HSE06 gives CoPtGeSi (space group Pmc2$_{1}$) (remark: doubtful: it includes the strain energy of another functional's geometry) an energy of formation of -0.45 eV per atom.

rSCAN gives Cu$_{2}$CdI$_{4}$ (space group P-42m) (remark: doubtful: it includes the strain energy of another functional's geometry) an energy of formation of -0.54 eV per atom.

HSE06 predicts that AgGaO2 (space group I-42d) has a lattice constant a of 5.109 Å, a lattice constant c of 8.397 Å, a density of 6.351 g/cm³, a mean distance to the nearest neighbour of 1.983 Å, a shortest distance from Ga to its first shell of neighbours of 1.846 Å and a longest distance from Ga to its first shell of neighbours of 1.846 Å.

PET-OMat-S (machine-learned potential) predicts that ZnPbBi$_{2}$ (space group I-42d) has a volume of 37.7 Å³ per atom.